First-principles data

Formula; Case; Functional; Remark; ⁶⁹Ga quadrupole coupling constant [MHz]; Voronoi spin population of the atom [electrons]
wurtzite gallium nitride; interstitial H atom neighboring a Fe-for-Ga substitution, charge 0, spin 2, about Cs symmetry, nucleus: Ga with 4 N at 1.93 to 1.95 Å, 3.24 Å from the atom with the most spin, mean of 2 alike; PBEsol on HSE06 geometries; -; -3.00; 0.013
β-gallium oxide; missing Ga atom, charge +2, spin 3/2, on the Ga site with 4 O at a mean 1.84 Å, about C1 symmetry, nucleus: Ga with 6 O at 1.85 to 2.22 Å, part of the defect, 3.5 Å from the atom with the most spin; DD-PBE0 on HSE06 geometries; "a lower, rearranged state exists; the state is in doubt; the ground state is unsure"; 34.1; -0.013